Calculated properties

formula  system  method  remark  min. F-Co bond length (to surface) [Å]  d_max(F–Co) to the surface [Å]  z coordinate relative to the highest non-hydrogen atom of the slab without adsorbate [Å]
clean (0001) surface of cobalt  F atom (bonded to 3 Co of the surface; one of 2 alike) of reacted SF4 (split into F2S (on Co) and 2 × F (on Co)), at a coverage of 1.19/nm²  r2SCAN+rVV10  other products may be lower  2.02  2.03  1.4